formula  system  method  remark  s contribution to the local spin moment in the PAW sphere [electrons]  p spin population ρ$_p$ inside the atom's PAW sphere [electrons]  net spin of d character in the atom's projector augmented-wave sphere [electrons]
amorphous InGaZnO$_4$ generated with a cooling rate of 270 K/ps  Ga atom (neighbours O at 1.84 and 1.84 Å; H at 1.66 Å; nearest metal Zn at 2.71 Å; 1.34 Å from the defect) with the most spin in its sphere at an O vacancy holding one H (charge 0; as H on metal; the missing O was bonded to 1 In, 1 Ga and 1 Zn; nearest metals Ga at 1.3 Å, Zn at 2.2 Å, In at 2.3 Å, In at 3.1 Å and Ga at 3.5 Å)  LAK on r2SCAN geometries  a learned potential made the glass; it may ionize in a larger cell; this form is never the stable one in HSE06  0.088  0.107  0.008